DFT results

According to HSE06, on the structure from r2SCAN, of the electrons alone, at long wavelengths, LiSbP2O7 in C2 has a birefringence at the HSE06 level of 0.045 and a n_HSE06 of 1.806.